At the HSE level, KNaS (P4/nmm) shows a cell volume per atom of 28.2 Å^3/atom.

According to HSE, Ti2Zn2NiCuAl2 (P-4m2) has a cell volume per atom of 13.9 Å^3/atom.